DFT results

DFT (r2SCAN) gives a Zn atom (bonded to 5 O; 2.84 Å from the defect) at interstitial H (charge +1; as a hydroxyl; nearest metals Zn at 2.2 Å, Zn at 2.4 Å, Zn at 2.4 Å, Ga at 2.6 Å and Zn at 2.8 Å) in non-crystalline In–Ga–Zn oxide with [In]:[Ga]:[Zn] = 1:3:6 (remark: not checked against measurements; a learned potential made the glass; includes a lasting rearrangement of the glass; without the cell's charged background, about 0.2 eV higher per unit of positive charge; with the core hole its sign may differ) an initial-state ΔBE(Zn 1s) vs. the Zn mean in the defect-free film of -0.51 eV and a Zn 1s BE shift (initial state only, same atom, defective minus pristine) of 0.06 eV.

DFT (r2SCAN) predicts that a Zn atom (bonded to 4 O; 3.50 Å from the defect) at an O vacancy holding one H (charge +1; as H on metal; the missing O was bonded to 1 In, 1 Ga and 1 Zn; nearest metals Zn at 1.9 Å, In at 2.1 Å, Ga at 2.7 Å, Zn at 3.4 Å and Zn at 3.4 Å) in reduced-density amorphous InGaZnO4 (ρ = 5.53 g cm⁻³) (remark: not checked against measurements; a learned potential made the glass; includes a lasting rearrangement of the glass; without the cell's charged background, about 0.2 eV higher per unit of positive charge; with the core hole its sign may differ) has an initial-state ΔBE(Zn 1s) vs. the Zn mean in the defect-free film of 0.14 eV and a Zn 1s BE shift (initial state only, same atom, defective minus pristine) of 0.01 eV.

DFT (r2SCAN) predicts that a Zn atom (bonded to 5 O; to 3 O without the defect; 3.73 Å from the defect) at an O vacancy holding one H (charge -1; as H on metal; the missing O was bonded to 1 In and 3 Zn; nearest metals Zn at 1.9 Å, Zn at 2.0 Å, Zn at 2.1 Å, In at 2.1 Å and Zn at 3.0 Å) in amorphous In-Zn oxide (In:Zn = 1:3) (remark: not checked against measurements; a learned potential made the glass; it may ionize in a larger cell; metals trap two of the electrons, and in HSE06 such forms are almost never as stable as charge +1; without the cell's charged background, about 0.2 eV higher per unit of positive charge; with the core hole its sign may differ) has an initial-state ΔBE(Zn 1s) vs. the Zn mean in the defect-free film of -0.29 eV and a Zn 1s BE shift (initial state only, same atom, defective minus pristine) of -0.93 eV.

DFT (r2SCAN) predicts that a Zn atom (bonded to 4 O; 2.90 Å from the defect) at interstitial H (charge -1; as H on metal; nearest metals In at 1.7 Å, In at 2.1 Å, Zn at 2.9 Å, Ga at 3.0 Å and In at 3.1 Å) in non-crystalline In–Ga–Zn oxide with [In]:[Ga]:[Zn] = 4:2:3 (remark: not checked against measurements; a learned potential made the glass; usually not the lowest form at this charge; without the cell's charged background, about 0.2 eV higher per unit of positive charge; with the core hole its sign may differ) has an initial-state ΔBE(Zn 1s) vs. the Zn mean in the defect-free film of 0.10 eV and a Zn 1s BE shift (initial state only, same atom, defective minus pristine) of -0.10 eV.

DFT (r2SCAN) gives a Zn atom (with a share of the trapped electrons; neighbours O at 1.93, 1.97 and 2.10 Å; nearest metal Zn at 2.44 Å; 2.42 Å from the defect) at interstitial H (charge -1; as a hydroxyl; nearest metals Ga at 2.4 Å, Zn at 2.4 Å, Zn at 2.7 Å, Zn at 3.1 Å and Zn at 3.2 Å) in non-crystalline Ga-Zn oxide of metal composition Ga:Zn = 1:1 (remark: not checked against measurements; a learned potential made the glass; metals trap two of the electrons, and in HSE06 such forms are almost never as stable as charge +1; includes a lasting rearrangement of the glass; without the cell's charged background, about 0.2 eV higher per unit of positive charge; with the core hole its sign may differ) an initial-state ΔBE(Zn 1s) vs. the Zn mean in the defect-free film of 1.05 eV and a Zn 1s BE shift (initial state only, same atom, defective minus pristine) of 0.64 eV.

DFT (r2SCAN) gives a Zn atom (bonded to 4 O; 2.77 Å from the defect) at interstitial H (charge +1; as a hydroxyl; nearest metals Zn at 2.6 Å, Ga at 2.7 Å, Zn at 2.8 Å, Zn at 2.8 Å and In at 2.9 Å) in amorphous In-Ga-Zn oxide (In:Ga:Zn = 5:1:6) (remark: not checked against measurements; a learned potential made the glass; without the cell's charged background, about 0.2 eV higher per unit of positive charge; with the core hole its sign may differ) an initial-state ΔBE(Zn 1s) vs. the Zn mean in the defect-free film of 0.34 eV and a Zn 1s BE shift (initial state only, same atom, defective minus pristine) of 0.02 eV.

DFT (r2SCAN) predicts that a Zn atom (bonded to 4 O; 3.57 Å from the defect) at an O vacancy holding one H (charge +1; as H on metal; the missing O was bonded to 3 In; nearest metals In at 2.1 Å, In at 2.2 Å, In at 2.9 Å, In at 3.5 Å and Zn at 3.6 Å) in non-crystalline In-Zn oxide of metal composition In:Zn = 1:5 (remark: not checked against measurements; a learned potential made the glass; without the cell's charged background, about 0.2 eV higher per unit of positive charge; with the core hole its sign may differ) has an initial-state ΔBE(Zn 1s) vs. the Zn mean in the defect-free film of 0.02 eV and a Zn 1s BE shift (initial state only, same atom, defective minus pristine) of 0.15 eV.

DFT (r2SCAN) gives a Zn atom (bonded to 5 O; 3.64 Å from the defect) at an O vacancy holding one H (charge -1; as H on metal; the missing O was bonded to 4 Zn; nearest metals Zn at 1.9 Å, Zn at 2.1 Å, Zn at 2.1 Å, Zn at 2.8 Å and Zn at 3.0 Å) in non-crystalline In–Ga–Zn oxide with [In]:[Ga]:[Zn] = 1:1:4 (remark: not checked against measurements; a learned potential made the glass; it may ionize in a larger cell; metals trap two of the electrons, and in HSE06 such forms are almost never as stable as charge +1; without the cell's charged background, about 0.2 eV higher per unit of positive charge; with the core hole its sign may differ) an initial-state ΔBE(Zn 1s) vs. the Zn mean in the defect-free film of 0.23 eV and a Zn 1s BE shift (initial state only, same atom, defective minus pristine) of 0.05 eV.

DFT (r2SCAN) predicts that a Zn atom (bonded to 4 O; 2.83 Å from the defect) at interstitial H (charge +1; as a hydroxyl; nearest metals Ga at 2.4 Å, Zn at 2.6 Å, Zn at 2.8 Å, Ga at 2.8 Å and In at 3.0 Å) in amorphous In-Ga-Zn oxide (In:Ga:Zn = 1:1:2) (remark: not checked against measurements; a learned potential made the glass; without the cell's charged background, about 0.2 eV higher per unit of positive charge; with the core hole its sign may differ) has an initial-state ΔBE(Zn 1s) vs. the Zn mean in the defect-free film of -0.01 eV and a Zn 1s BE shift (initial state only, same atom, defective minus pristine) of 0.08 eV.

DFT (r2SCAN) gives a Zn atom (bonded to 4 O; 2.92 Å from the defect) at interstitial H (charge -1; as H on metal; nearest metals In at 1.8 Å, Zn at 2.3 Å, Zn at 2.7 Å, Zn at 2.9 Å and Zn at 3.0 Å) in non-crystalline In-Zn oxide of metal composition In:Zn = 1:1 (remark: not checked against measurements; a learned potential made the glass; usually not the lowest form at this charge; includes a lasting rearrangement of the glass; without the cell's charged background, about 0.2 eV higher per unit of positive charge; with the core hole its sign may differ) an initial-state ΔBE(Zn 1s) vs. the Zn mean in the defect-free film of 0.15 eV and a Zn 1s BE shift (initial state only, same atom, defective minus pristine) of 0.03 eV.

DFT (r2SCAN) gives a Zn atom (neighbours O at 1.98, 2.00, 2.09 and 2.33 Å; H at 1.67 Å; nearest metal Ga at 2.99 Å; 1.67 Å from the defect) at an O vacancy holding one H (charge -1; as H on metal; the missing O was bonded to 2 In, 1 Ga and 1 Zn; nearest metals Ga at 1.9 Å, Zn at 1.9 Å, In at 2.1 Å, In at 2.3 Å and In at 3.7 Å) in non-crystalline In–Ga–Zn oxide with [In]:[Ga]:[Zn] = 3:1:2 (remark: not checked against measurements; a learned potential made the glass; metals trap two of the electrons, and in HSE06 such forms are almost never as stable as charge +1; without the cell's charged background, about 0.2 eV higher per unit of positive charge; with the core hole its sign may differ) an initial-state ΔBE(Zn 1s) vs. the Zn mean in the defect-free film of 0.48 eV and a Zn 1s BE shift (initial state only, same atom, defective minus pristine) of 0.52 eV.

DFT (r2SCAN) predicts that a Zn atom (bonded to 3 O and 1 H; to 4 O without the defect; 1.74 Å from the defect) at an O vacancy holding one H (charge -1; as H on metal; the missing O was bonded to 1 In, 1 Ga and 2 Zn; nearest metals Ga at 1.5 Å, In at 1.9 Å, Zn at 2.2 Å, In at 3.0 Å and In at 3.6 Å) in non-crystalline In–Ga–Zn oxide with [In]:[Ga]:[Zn] = 2:1:2 (remark: not checked against measurements; a learned potential made the glass; metals trap two of the electrons, and in HSE06 such forms are almost never as stable as charge +1; without the cell's charged background, about 0.2 eV higher per unit of positive charge; with the core hole its sign may differ) has an initial-state ΔBE(Zn 1s) vs. the Zn mean in the defect-free film of 0.68 eV and a Zn 1s BE shift (initial state only, same atom, defective minus pristine) of 0.65 eV.

DFT (r2SCAN) gives a Zn atom (bonded to 5 O; 3.57 Å from the defect) at an O vacancy holding one H (charge +1; as H on metal; the missing O was bonded to 4 Zn; nearest metals Zn at 1.7 Å, Zn at 2.1 Å, Zn at 2.7 Å, Zn at 2.7 Å and Ga at 3.2 Å) in non-crystalline Ga-Zn oxide of metal composition Ga:Zn = 1:5 (remark: not checked against measurements; a learned potential made the glass; without the cell's charged background, about 0.2 eV higher per unit of positive charge; with the core hole its sign may differ) an initial-state ΔBE(Zn 1s) vs. the Zn mean in the defect-free film of -0.21 eV and a Zn 1s BE shift (initial state only, same atom, defective minus pristine) of -0.08 eV.

DFT (r2SCAN) predicts that a Zn atom (bonded to 4 O; 3.97 Å from the defect) at an O vacancy holding two H (charge +2; as one H on metal and a hydroxyl; the missing O was bonded to 1 Ga and 3 Zn; nearest metals Ga at 1.7 Å, Zn at 2.1 Å, Zn at 2.2 Å, Zn at 2.7 Å and Ga at 3.0 Å) in non-crystalline In–Ga–Zn oxide with [In]:[Ga]:[Zn] = 1:3:2 (remark: not checked against measurements; a learned potential made the glass; includes a lasting rearrangement of the glass; without the cell's charged background, about 0.2 eV higher per unit of positive charge; with the core hole its sign may differ) has an initial-state ΔBE(Zn 1s) vs. the Zn mean in the defect-free film of -0.03 eV and a Zn 1s BE shift (initial state only, same atom, defective minus pristine) of 0.02 eV.

DFT (r2SCAN) predicts that a Zn atom (neighbours O at 1.96, 2.04, 2.08 and 2.09 Å; H at 1.73 Å; nearest metal Zn at 2.60 Å; 1.73 Å from the defect) at interstitial H (charge -1; as H on metal; nearest metals Zn at 1.7 Å, Zn at 1.7 Å, Zn at 1.8 Å, Zn at 2.8 Å and In at 3.2 Å) in non-crystalline In-Zn oxide of metal composition In:Zn = 1:2 (remark: not checked against measurements; a learned potential made the glass; it may ionize in a larger cell; usually not the lowest form at this charge; without the cell's charged background, about 0.2 eV higher per unit of positive charge; with the core hole its sign may differ) has an initial-state ΔBE(Zn 1s) vs. the Zn mean in the defect-free film of -0.06 eV and a Zn 1s BE shift (initial state only, same atom, defective minus pristine) of -0.04 eV.

DFT (r2SCAN) predicts that a Zn atom (with a share of the trapped electrons; neighbours O at 1.95, 1.98 and 2.11 Å; nearest metal Ga at 2.38 Å; 1.71 Å from the defect) at an O vacancy (charge 0; the missing O was bonded to 2 In, 1 Ga and 1 Zn; nearest metals Ga at 1.7 Å, Zn at 1.7 Å, In at 2.5 Å, In at 3.0 Å and Ga at 3.5 Å) in amorphous In-Ga-Zn oxide (In:Ga:Zn = 5:1:3) (remark: not checked against measurements; a learned potential made the glass; with the core hole its sign may differ) has an initial-state ΔBE(Zn 1s) vs. the Zn mean in the defect-free film of 0.56 eV and a Zn 1s BE shift (initial state only, same atom, defective minus pristine) of 0.27 eV.

DFT (r2SCAN) gives a Zn atom (with a share of the trapped electrons; neighbours O at 1.98, 2.04 and 2.05 Å; nearest metal Ga at 2.38 Å; 3.55 Å from the defect) at interstitial H (charge -1; as a hydroxyl; nearest metals Zn at 2.4 Å, Ga at 2.5 Å, Zn at 2.5 Å, Zn at 2.5 Å and Ga at 3.0 Å) in non-crystalline Ga-Zn oxide of metal composition Ga:Zn = 1:2 (remark: not checked against measurements; a learned potential made the glass; metals trap two of the electrons, and in HSE06 such forms are almost never as stable as charge +1; without the cell's charged background, about 0.2 eV higher per unit of positive charge; with the core hole its sign may differ) an initial-state ΔBE(Zn 1s) vs. the Zn mean in the defect-free film of 0.22 eV and a Zn 1s BE shift (initial state only, same atom, defective minus pristine) of -0.18 eV.